Simulation summary

[harmonic transition-state theory on optB88-vdW//rev-vdW-DF2] elementary step HCOOH* → HCOO* + H* on N(CH3)2-covered Mo(110) with 4.5 preadsorbed N(CH3)2 per nm², 1.12 nm² surface supercell (remark: the same calculation in rev-vdW-DF2 missed its lab check on clean surfaces' barriers; the layer rearranges into a higher form than its reference, and a lower one may exist; an adsorbed state may be short-lived; the barrier may be too high, as the path starts above the reactants' lowest state): log10 of the backward rate constant in site⁻¹ s⁻¹ at 300 °C and unit coverages = 0.6
[harmonic transition-state theory on RPBE//rev-vdW-DF2] reaction Ni(iPr-amd)2* → Ni(iPr-amd)* + iPr-amd* on Ni/Si-terminated NiSi(010) (axes b < a < c), iPr-amd: N,N'-diisopropylacetamidinate (remark: may include a sideways shift of the top layer, which this method favours): log10 of the backward rate constant in site⁻¹ s⁻¹ at 300 °C and unit coverages = -21.3, log10 of the reactive sticking coefficient at 300 °C = -11.3